formula & symmetry & case & theory & remark & result \\
\hline
Cr2SeTe & P4mm & sheet, 3 layers & rev-vdW-DF2 & doubtful & DOS within ~0.2 eV of E$_F$ 0.840 states/eV per atom; spin polarization near E$_F$ 29.38 % \\
Co1 Fe5 Ni2(010) slab & No. 35 & 9.6-Å-thick slab & vdW-DF-cx & - & DOS within ~0.2 eV of E$_F$ 1.090 states/eV per atom; spin polarization near E$_F$ -34.85 %; largest atomic spin magnetic moment 2.949 μB \\
AgIn & - & (100) film, about 7 Å thick (on the ordered crystal's own axes), with Sn for the outermost In & DFT (LDA) & - & DOS within ~0.2 eV of E$_F$ 0.580 states/eV per atom \\
O4 Ta1 W1(010) slab & No. 65 & 10.7-Å-thick slab & DFT (LDA) & - & DOS within ~0.2 eV of E$_F$ 0.496 states/eV per atom \\